Simulation summary

r2SCAN+rVV10 predicts that Y(OH)2Cl (#11) has an E_f of -2.36 eV per atom. r2SCAN meta-GGA predicts that Ti4NiRh (#123) has an E_f of -0.47 eV per atom. r2SCAN+rVV10 gives Na2NdYSe4 (P2/m) an E_f of -1.97 eV per atom. r2SCAN meta-GGA gives Al2(SeO4)3 (#148) an E_f of -1.42 eV per atom. Experimentally, Al2(SeO4)3 (phase not stated) has a formation enthalpy of -1.5618 eV/atom (single crystal, 298.15 K, solution calorimetry). r2SCAN meta-GGA gives Zn3(AsO4)2·4H2O (P-1) an E_f of -1.31 eV per atom. r2SCAN+U+rVV10 gives K2NiI4 (#2) an E_f of -1.04 eV per atom. r2SCAN+U predicts that Ba2MnF6 (P-3m1) has an E_f of -3.77 eV per atom. r2SCAN meta-GGA gives Sr2Rh5InSi2 (#127) an E_f of -0.71 eV per atom. r2SCAN+rVV10 gives C12H16F6O6 (#18) an E_f of -0.75 eV per atom. r2SCAN+rVV10 predicts that Y6RhTe2 (P-62m) has an E_f of -0.93 eV per atom. r2SCAN meta-GGA gives Ba3CuRu2O9 (#12) an E_f of -1.99 eV per atom. r2SCAN meta-GGA predicts that Ba8Ag2In3 (#65) has an E_f of -0.31 eV per atom. r2SCAN meta-GGA predicts that CuAl2S4 (#121) has an E_f of -0.93 eV per atom. r2SCAN meta-GGA gives SrGaTcO5 (#15) an E_f of -2.21 eV per atom. r2SCAN+rVV10 gives Cs3HoY2Se6 (#12) an E_f of -2.04 eV per atom. r2SCAN meta-GGA predicts that FeNiGa2 (#123) has an E_f of -0.20 eV per atom. r2SCAN meta-GGA gives Ca3NiPd (P21/m) an E_f of -0.34 eV per atom. r2SCAN+rVV10 gives K3Pm2BiSe6 (#12) an E_f of -1.67 eV per atom. r2SCAN+U predicts that Cu3CoCl2F6 (#12) has an E_f of -1.64 eV per atom. r2SCAN+rVV10 predicts that BaSrCa2Te4 (#10) has an E_f of -1.98 eV per atom. r2SCAN meta-GGA gives CeNpO2Te (#107) an E_f of -3.07 eV per atom. r2SCAN meta-GGA predicts that CrRu5Ga4 (#123) has an E_f of -0.27 eV per atom. r2SCAN meta-GGA gives Hf2VIn (#123) an E_f of -0.17 eV per atom. r2SCAN meta-GGA gives Mg4ZrAg5 (#123) an E_f of -0.17 eV per atom.